DFT results

With r²SCAN, we obtain for yttrium beryllium silicide (YBeSi₃) (space group I4mm) a D_calc of 3.71 g/cm³, an E_coh of 4.52 eV per atom and an electronic DOS g(E_F) of 0.351 per eV per atom.

With r2SCAN+rVV10, we obtain for yttrium silver telluride (YAgTe₂) (space group R3̄m) a D_calc of 6.50 g/cm³, a formation energy ΔE_cp relative to the most competing phases of 61 meV/atom and an E_coh of 4.14 eV per atom. When YAgTe2 (trigonal, CuScS2 type, P3m1) is measured, the density is 6.6 g/cm³ (X-ray).

Calculations on PbPtO3 (space group Fd-3m) with r²SCAN yield a D_calc of 10.86 g/cm³, a formation energy ΔE_cp relative to the most competing phases of 92 meV/atom, an E_coh of 4.23 eV per atom and an electronic DOS g(E_F) of 0.50 per eV per atom.

Calculations on AlGe₂Se (space group P3̄m1) with optB86b-vdW yield a D_calc of 4.30 g/cm³ and a formation energy ΔE_cp relative to the most competing phases of 16 meV/atom.

With r²SCAN, we obtain for Th₃CoBe₂Al₃ intermetallic (space group P6̄2m) a D_calc of 8.05 g/cm³, a formation energy ΔE_cp relative to the most competing phases of 56 meV/atom, an E_coh of 4.84 eV per atom and an electronic DOS g(E_F) of 0.68 per eV per atom.

With r²SCAN, we obtain for Hg4B4O8·H2O (space group C2) a D_calc of 6.04 g/cm³, a formation energy ΔE_cp relative to the most competing phases of 42 meV/atom and an E_coh of 4.57 eV per atom.

Calculations on TaPtGe (space group Pnma) with r²SCAN yield a D_calc of 15.55 g/cm³, a formation energy ΔE_cp relative to the most competing phases of 93 meV/atom, an E_coh of 6.28 eV per atom and an electronic DOS g(E_F) of 0.45 per eV per atom.

With r²SCAN, we obtain for neodymium scandium nickel arsenide (NdScNiAs₂) (space group P6₃mc) a D_calc of 6.66 g/cm³, a formation energy ΔE_cp relative to the most competing phases of -19 meV/atom and an electronic DOS g(E_F) of 0.07 per eV per atom.

With r²SCAN, we obtain for HfRu₂Be intermetallic (space group Fm3̄m) a D_calc of 11.54 g/cm³, a formation energy ΔE_cp relative to the most competing phases of 260 meV/atom and an electronic DOS g(E_F) of 0.93 per eV per atom.

With r²SCAN, we obtain for BeGeN₂ (space group I4̄2d) a D_calc of 4.95 g/cm³, a formation energy ΔE_cp relative to the most competing phases of -158 meV/atom and an E_coh of 5.07 eV per atom.

Calculations on TbHgPb intermetallic (space group P6̄2m) with r²SCAN yield a D_calc of 11.71 g/cm³ and an electronic DOS g(E_F) of 0.58 per eV per atom.

Calculations on HfNI (space group P21/m) with r2SCAN+D4 yield a D_calc of 6.93 g/cm³ and a formation energy ΔE_cp relative to the most competing phases of 171 meV/atom.

Calculations on beta-TiCl₃ with rev-vdW-DF2 yield a D_calc of 2.71 g/cm³, a formation energy ΔE_cp relative to the most competing phases of -62 meV/atom and an electronic DOS g(E_F) of 0.66 per eV per atom. When TiCl3 (α, R-3) is measured, the density is 2.66 g/cm³ (293 K, pycnometry).

With r²SCAN, we obtain for Ca3Hg4Po (space group R-3m) a D_calc of 8.31 g/cm³, a formation energy ΔE_cp relative to the most competing phases of 35 meV/atom, an E_coh of 2.05 eV per atom and an electronic DOS g(E_F) of 0.32 per eV per atom.

With r²SCAN, we obtain for titanium sulfide (TiS₃) (space group P2₁/m) a D_calc of 3.10 g/cm³, a formation energy ΔE_cp relative to the most competing phases of -8 meV/atom and an E_coh of 4.52 eV per atom. Measurements on it find a density of 3.22 g/cm³ (pycnometry).

With r²SCAN, we obtain for ZrBe₂ intermetallic (space group P6/mmm) a D_calc of 4.43 g/cm³, a formation energy ΔE_cp relative to the most competing phases of 23 meV/atom, an E_coh of 4.62 eV per atom and an electronic DOS g(E_F) of 0.56 per eV per atom. Experimentally, it has a density of 4.429 g/cm³ (X-ray density).